Computed values

an O vacancy with added N near the interface of amorphous Al2O3 on amorphous InGaZnO4, 0.7 Å into the amorphous InGaZnO4 from interface 2 by r2SCAN (remark: one site in one model; one charge is only metastable; the glass itself may hold the carrier; the passivant doesn't stay bonded at the defect; includes a wider rearrangement of the stack; an unsure charge correction; the same calculation in HSE06 missed its lab check) → +4/+3 CTL referenced to the VBM of amorphous InGaZnO4 1.67 eV
nitrogen on the oxygen site with added hydrogen near the interface of a-SiO2 on a-InGaZnO4, 3.0 Å into the amorphous InGaZnO4 from interface 1 by TASK (remark: one site in one model; a metastable level in HSE06; the glass itself may hold the carrier; the passivant doesn't stay bonded at the defect; includes a wider rearrangement of the stack; the same calculation in HSE06 missed its lab check) → +2/+1 CTL referenced to the VBM of amorphous InGaZnO4 0.69 eV